DFT-r2SCAN gives Sr₄Rh₂HfO₉ in P321, #150 a K/G of 2.11, a longitudinal wave speed c_L of 5.26 km/s, a transverse speed of sound of 2.83 km/s, an average elastic wave velocity v_m of 3.16 km/s, a T_Debye of 392 K and a minimum lattice contribution to the thermal conductivity of 1.1 W/(m K).
r2SCAN+rVV10 predicts that K2ScPaSe4 in P2/m has a size of the spin moment per scandium atom with spin-orbit interaction included of 0.22 μ_B and a size of the spin moment per protactinium atom with spin-orbit interaction included of 1.06 μ_B.